When Zn$_{2}$SnO$_{4}$ (P$_{4122}$):Ti_Zn 12.5%, 3.1×10²¹ cm⁻³ (charge-neutral periodic doping, site bonded to 6 oxygen atoms, cell fixed to the undoped r2SCAN lattice, no spin-orbit interaction) is calculated with DFT-r2SCAN (remark: not checked against measurements; the valence band edge is ill-defined), the centroid of the second-lowest majority-spin Ti d band in the conduction band, measured from the valence band maximum is 3.85 eV, the lower edge of the second-lowest majority-spin Ti d resonance in the conduction band relative to the valence band maximum is 3.69 eV, the second-lowest majority-spin Ti d CB-level top, E − E$_{VBM}$ is 3.93 eV, the occupancy of the second-lowest spin-majority Ti d band inside the conduction band is 11 % and the fraction on the titanium atom of the second-lowest majority-spin Ti d level in the conduction band is 78 %.

We ran rev-vdW-DF2 on F diffusion into the Co/Si-terminated CoSi$_{2}$(110) surface (weakest-bound F_ads of 8 per cell (9.9 atoms nm⁻²), starting in the first 2.15 Å below the surface and ending 2.15–4.3 Å below it, both at minimum-energy sites, coadsorbates staying on the surface) (remark: not checked against measurements; the shallow and deep sites lie at nearly one depth; the layer reconstructs the surface, and other reconstructions may be lower) and found that its overall activation energy (no ZPE) is 0.54 eV, its zero-point vibrational energy (ZPVE) correction to the barrier height is -0.01 eV and its prefactor of the rate constant at 300 °C is 4.3e+12 s⁻¹.

When a Ga atom (neighbours O at 1.81, 1.83, 1.90 and 1.99 Å; nearest metal Zn at 2.73 Å; 4.68 Å from the defect) at an O vacancy (charge +1; the missing O was bonded to 2 Ga and 1 Zn; nearest metals Ga at 1.8 Å, Zn at 1.9 Å, Ga at 2.2 Å, Ga at 2.7 Å and Zn at 3.3 Å) in amorphous Ga-Zn oxide (Ga:Zn = 2:1) is calculated with DFT-r2SCAN (remark: a learned potential made the glass; this form is never the stable one in HSE06), the site-projected s spin magnetisation (PAW sphere) is 0.003 electrons, the spin-up minus spin-down p occupancy of the atom's PAW sphere is 0.003 electrons and the d component of the site-projected spin magnetisation (PAW sphere) is 0.001 electrons.

We ran DFT-PBEsol on a single molybdenum atom adsorbed on the Al-terminated (201) facet of C2/m-structured Al$_{8}$Mo$_{3}$ (ideal cut, cell with β = 101°) (remark: the same calculation in r2SCAN missed its lab check on pure metals' adatoms; its lowest form is Mo on Al's site plus Al adatom; a lower path may exist; may not be converged with the cell's size; uses lower magnetic states in which it wasn't relaxed; another, rearranged cut of this plane is lower; this ideal face wouldn't be stable in equilibrium) and found that its migration energy barrier in the [0-10] direction is 0.93 eV, its diffusion activation energy parallel to [0-10], including the defect formation energy, for the stoichiometric crystal at 300 °C is 1.59 eV, its diffusion barrier along [0-10] measured from the lowest-energy metastable state on the pathway is 0.50 eV, its migration barrier across [0-10] is 3.59 eV, its Q$_{⊥}$ (E$_{f}$ + E$_{m}$) for diffusion perpendicular to [0-10], stoichiometric crystal at 300 °C is 4.25 eV and its E$_{TS}$ − E(unreconstructed defect) for migration across [0-10] is 2.28 eV.

We ran rev-vdW-DF2//r2SCAN+rVV10 on the reaction La(CH3COO)2* + CH3COOH(g) → La(CH3COO)3* + H* (on O) at a top La atom (originally bonded to 6 O) on La$_{2}$O$_{3}$(0001) (hexagonal, bare surface) (1.20 nm^2 surface supercell) (remark: not checked against measurements; a state may be metastable) and found that its reaction energy of ligand uptake is -2.01 eV.

When a Hf atom (bonded to 7 O at 2.05 to 2.40 Å and 1 F at 2.69 Å; bonded to the added F; 3.2 Å into the monoclinic HfO2(010) from the electrode's outer plane) at interstitial F (0.6 Å outside the electrode's outer plane) in a stack of m-HfO$_{2}$(010) with TiN(001) top and bottom electrodes and 7.5 additional O atoms per nm² is calculated with PBEsol ΔSCF on r2SCAN geometries (remark: atoms' shifts narrowly missed their lab check; one small model of the interface; includes a wider rearrangement of the stack; atoms move off their sites; the shift's zero is unsure by a few tenths of an eV; the frozen core made Hf's shifts 21% too large in test molecules), the Hf 4f binding energy shift referenced to the average in defect-free monoclinic HfO$_{2}$(010) at 3–5.5 Å from the metal is -0.12 eV, the Hf 4f binding-energy shift excluding final-state screening, referenced to the average 3 to 5.5 Å from the metal in monoclinic HfO$_{2}$(010) without the defect is -0.07 eV and the screening part of the Hf 4f XPS chemical shift, measured from the mean line position 3–5.5 Å away from the metal in (010)-oriented monoclinic HfO$_{2}$ with the defect absent is -0.05 eV.

We ran binary-encounter-Bethe (BEB) theory on G0W0 levels//ωB97X-D3(BJ) on gaseous SiMe3(NMe2) (name: (dimethylamino)trimethylsilane (DMATMS)) (remark: not checked against measurements) and found that its total electron-impact ionization cross section at 70 eV is 21.8 Å², its total electron-impact ionization cross section at 100 eV is 21.0 Å², its total electron-impact ionization cross section at 200 eV is 16.4 Å², its total electron-impact ionization cross section at 500 eV is 9.44 Å² and its total electron-impact ionization cross section at 1000 eV is 5.68 Å².

When a Ga atom (bonded to 5 O at 1.84 to 2.03 Å) in Ga$_{2}$O$_{3}$ (amorphous) (no defects, quench #6) is calculated with HSE06 on r2SCAN geometries (remark: such values missed their lab check; a learned potential made the glass; the sign means little, as η is near 1), the ⁷¹Ga C_Q is -26.2 MHz.

We ran PBEsol on HSE06 geometries on Ca on Hf's site next to Ta on Hf's site in monoclinic HfO2 (space group P21/c) (charge 0, spin 1/2, about C1 symmetry) (remark: this charge is never the stable one) and found that its total spin-up minus spin-down population of the Ca atoms is 0.01 electrons, its total spin-up minus spin-down population of the Hf atoms is -0.01 electrons, its total spin-up minus spin-down population of the O atoms is 1.00 electrons and its total spin-up minus spin-down population of the Ta atoms is 0.00 electrons.

We ran r2SCAN+rVV10 on single Br atom on free-standing 1L h-BN with a four-atom vacancy of one B plus its three first neighbours (remark: r2SCAN+rVV10 missed the one such barrier measured; bonds of the sheet break open) and found that its penetration barrier through the sheet from the landing site is 1.54 eV, its energy of the penetration transition state with respect to the isolated atom is -0.23 eV, its transition-state energy for passing through the sheet, relative to ½ Br$_{2}$ is 0.92 eV and its transition-state energy for passing through, relative to an adatom on the pristine sheet is 0.29 eV.

We ran DFT-r2SCAN on a Zn atom (bonded to 4 O; 3.86 Å from the defect) at interstitial H (charge -1; as a hydroxyl; nearest metals Zn at 2.4 Å, Zn at 2.5 Å, Zn at 2.7 Å, Zn at 2.8 Å and In at 2.8 Å) in non-crystalline In-Zn oxide of metal composition In:Zn = 1:5 (remark: not checked against measurements; a learned potential made the glass; it may ionize in a larger cell; metals trap two of the electrons, and in HSE06 such forms are almost never as stable as charge +1; includes a lasting rearrangement of the glass; without the cell's charged background, about 0.2 eV higher per unit of positive charge; with the core hole its sign may differ) and found that its initial-state zinc 1s core-electron binding energy minus its mean value in the film without defects is 0.26 eV and its change in the atom's initial-state Zn 1s binding energy on introducing the defect is 0.07 eV.

When the band of the antisymmetric Si-C stretch of CH3 bonded to Si (mixed with the rock of CH3 bonded to Si; one mode per cell) at the reacting site before the step O-SiMe3* + InMe3 → O-InMe2* + SiMe4 (earlier: SiMe3(NMe2) binds at O-H and loses NMe2 as HNMe2) on low-cristobalite SiO$_{2}$(101) (single-silanol coverage: 4.9 nm⁻²) (supercell cross-section 1.6 nm²) is calculated with r2SCAN+rVV10 (remark: such values missed their lab check in r2SCAN+rVV10; less sure, as it couples to atoms that were held), the harmonic frequency is 694 cm^-1 and the harmonic frequency of the deuterated isotopologue (D replacing H) is 558 cm^-1.

We ran RPBE on r2SCAN geometries on Pd migration by the vacancy mechanism in TiTaN2 (space group I41/amd) (an ordered alloy, on N's site, paired with a vacancy of N) (remark: the same calculation in r2SCAN missed its lab check) and found that its E$_{a}$ for diffusion at constant c$_{v}$ is 2.21 eV.

When the initial complex formed between Ru(CH$_{2}$CHCH$_{2}$)$_{2}$ and CH$_{3}$CH$_{2}$I in the gas phase before the oxidative-addition step that yields Ru(CH$_{2}$CHCH$_{2}$)$_{2}$(C$_{2}$H$_{5}$)I (multiplicity: singlet) is calculated with ωB97M-V//ωB97X-D3(BJ) (remark: not checked against measurements), the H$_{rel}$ (298 K, separated reactants as zero) is -75.7 kJ/mol.

When Mg at the Mo(110)/Ti(0001) coincidence interface (areal solute density 1/1.05 nm⁻², commensurate 15:14 surface cells, θ = 0.4°, ε(Ti) = 1.4%, -0.6%) is calculated with DFT-PBEsol (remark: not checked against measurements; an idealized interface, with no sites tried inside the Ti; the partner has distorted; a lower, rearranged form isn't counted), the segregation energy at the most stable site, relative to a substitutional site in bulk Mo (negative = favorable segregation) is 0.05 eV.

When a surface Zn atom (bonded to 4 O, and to O of the adsorbate; 1.4 Å below the adsorbate-free surface's top heavy atom) beside reacted HCOOH (split into CHO2 (on Zn) and H (on O)) on hydroxylated hexagonal (wurtzite) ZnO(10-10) with terminal OH at 3.0, bridging OH at 3.0 and H$_{2}$O at 3.0 per nm² (adsorbate coverage of 0.75 per nm²) is calculated with HSE06 ΔSCF on r2SCAN+rVV10 geometries (remark: other products may be lower), the Zn 2p3/2 core-level shift with respect to the substrate line is 0.49 eV.

We ran HSE06 (partly with r2SCAN force constants) + T-matrix and Boltzmann transport on interstitial B in zinc-blende GaP (space group F-43m) (charge +1, no free-carrier scattering) (remark: the same calculation in r2SCAN missed its lab check on dopants that give free carriers; the defect's scattering is probably a little low; from a small supercell, whose images affect the defect strongly) and found that its lattice contribution to the thermal conductivity at 300 K with 1 × 10¹⁷ defects per cm³ is 112 W/mK, its 300 K lattice thermal conductivity at a defect density of 1E18 cm-3 is 101 W/mK, its κ$_{lat}$(300 K) at a defect concentration of 1×10¹⁹ cm⁻³ is 65.2 W/mK, its 300 K lattice thermal conductivity at a defect density of 1E20 cm-3 is 30.4 W/mK and its lattice thermal conductivity κ$_{L}$ (300 K, 1e21 defects/cm³) is 12.0 W/mK.

When oxygen interstitial close to the amorphous HfO$_{2}$/amorphous InGaZnO$_{4}$ interface (0.0 Å from interface 1 on the amorphous HfO$_{2}$ side, 2 O neighbours at q = +2, 1 Ga, 1 Hf and 1 Zn neighbours at q = -2) is calculated with HISS (remark: one site in one model; one charge is only metastable; includes a wider rearrangement of the stack; the defect moves or rebonds away from this site; the same calculation in HSE06 missed its lab check), the (0/-1) charge transition level above the a-InGaZnO$_{4}$ VBM is 3.83 eV.

When Tc on the Al site in AlN (total magnetization (μB): 2 for q = +2, 1 for q = +1) is calculated with DD-r2SCAN (remark: such values missed their lab check), the emission FWHM at 0 K for electron capture in charge state +2 is 0.49 eV and the emission FWHM at 0 K for hole capture in charge state +1 is 0.50 eV.

When the band of the antisymmetric N-C stretch of CH3 bonded to N (the higher in wavenumber of 2 such; 2 modes per cell) at the reacting site after the step Ti(NMe2)4 → Ti(NMe2)3* + NMe2* on Ru(0001) with 0.25 ML of O in hcp hollows, (2×2) (supercell cross-section 1.0 nm²) is calculated with rev-vdW-DF2 (remark: the product may have lower forms), the average length of the stretching bonds is 1.450 Å.

We ran r2SCAN+rVV10 on the removal of one surface atom as H2O(g) on initially clean α-Al$_{2}$O$_{3}$(1-102) surface after adsorption of 8.2 HBr molecules per nm² (1.22 nm^2 surface supercell) (remark: not checked against measurements; a rebuilt layer, which a real surface needn't reach; an upper bound) and found that its E$_{removal}$ (easiest site found, any ligands from the surface) is 2.17 eV.

When an isolated Ni adatom on Nb(100) is calculated with RPBE (remark: the same calculation in r2SCAN+rVV10 missed its lab check on barriers), the activation energy for adatom hopping along the easiest direction is 1.039 eV and the activation barrier for atomic exchange between the adatom and the surface layer is 1.207 eV.

When the band of the C-H stretch of CH3 bonded to N (the lower in wavenumber of 2 such; one mode per cell) at the reacting site after the step Ge-H* + Hf(NEtMe)4 → Ge-NEtMe* + HfH(NEtMe)3 on hydrogen-terminated germanium (100)-(2×1) with one hydrogen atom at each end of every dimer (supercell cross-section 1.3 nm²) is calculated with DFT-PBEsol (remark: the product may have lower forms), the harmonic frequency is 2850 cm^-1.

When Ir$_{54}$Ta$_{36}$N$_{10}$ in the amorphous state (liquid-quenched) is calculated with LDA on PBEsol geometries (remark: a learned potential made the glass), the g(E$_{F}$) is 0.56 states/(eV atom).

We ran rev-vdW-DF2 on the band of the symmetric stretch of H bonded to B and Mo (mixed with the antisymmetric stretch of H bonded to B and Mo; the highest in wavenumber of 3 such; one mode per cell) at the reacting site after the step BH3 → BH2* + H* on clean Mo(110) surface (supercell cross-section 1.1 nm²) (remark: not checked against measurements; the product may have lower forms) and found that its surface-normal component of the infrared intensity per cell is 0.0 km/mol.

When a N interstitial defect in Ga$_{3}$AlP$_{4}$ (space group P-43m, #215) (alloy with ordered site occupancies) is calculated with DFT-HSE06 (remark: a lower state may be missing; this method missed its lab check on levels), the E$_{ZPL}$ (hole capture, initial charge -1) is 1.26 eV, the Franck-Condon shift d$_{FC}$ for capture of a hole by a center of charge -1 is 0.50 eV, the mean phonon energy E$_{ph}$ for capture of a hole by the -1 charge state is 51 meV, the lower bound to the Huang-Rhys S factor for hole capture at a centre in charge state -1 is 9.7, the classical energy barrier for hole capture by multiphonon emission at charge -1 is 0.29 eV and the emission peak energy for radiative hole capture in charge state -1 is 0.76 eV.

We ran LAK + defect scattering theory on the Sc vacancy next to a B interstitial defect in Al$_{3}$Sc (space group Pm-3m, #221) (remark: not checked against measurements) and found that its Δρ$_{0}$/c in the dilute limit is 21.5 μΩ cm per at.%.

We ran RPBE//rev-vdW-DF2 on the reaction NiCp2(g) + SiCl4(g) + 3 H2(g) → NiSi(s) + 2 CpH(g) + 4 HCl(g) (remark: this method missed its lab check, putting depositions too far uphill) and found that its reaction Gibbs energy at 200 °C with all gaseous species at partial pressures of 1 bar is 0.09 eV, its reaction Gibbs energy at 300 °C with all gaseous species at partial pressures of 1 bar is -0.10 eV and its reaction Gibbs energy at 400 °C with all gaseous species at partial pressures of 1 bar is -0.28 eV.

When H2 adsorbed on Si-terminated Mo3Si(110) precovered with 14.8 Si per nm² (1.35 nm² cell) is calculated with r2SCAN+rVV10//rev-vdW-DF2 (remark: the same calculation in rev-vdW-DF2 missed its lab check on clean surfaces; the layer has a lower arrangement that the search missed), the surface binding energy of the adsorbate, E$_{b}$ (negative if bound) is -0.06 eV.

When an O atom (in O2; bonded to O, and to N of the surface) of reacted O2 (split into O (on N) and O (on Si)) on a-Si$_{3}$N$_{4}$ carrying 4.3 F and 4.3 NH per square nanometre (adsorbate coverage of 0.86 per nm²) is calculated with PBEsol ΔSCF on r2SCAN+rVV10 geometries (remark: not checked against measurements; one small patch, and a learned potential made the glass; the surface is metastable, as it has a lower form; other products may be lower; less sure, as electrons probably drifted into a level that the hole pulls down), the O 1s core-level shift with respect to O bound to 2 H atoms in gaseous H$_{2}$O is -1.15 eV.

We ran TASK on Ga replacing Hf near the interface of an amorphous HfO$_{2}$ layer on amorphous InGa$_{3}$Zn$_{2}$O$_{8}$ (5.8 Å deep in the a-HfO$_{2}$ layer measured from interface 2, bonded to 7 O) (remark: one site in one model; includes a wider rearrangement of the stack; involves a charge at which the stack's own anions bond to each other; the same calculation in HSE06 missed its lab check) and found that its effective Hubbard correlation energy U of the defect at charge 0 is -1.35 eV.

We ran HSE06 on r2SCAN geometries on a Ga atom (bonded to 4 O at 1.80 to 1.90 Å) (the 3rd highest in coupling of 5 such) in non-crystalline In-Ga oxide of metal composition In:Ga = 1:2 (no defects, quench #6) (remark: such values missed their lab check; a learned potential made the glass) and found that its ⁷¹Ga C_Q is 9.9 MHz.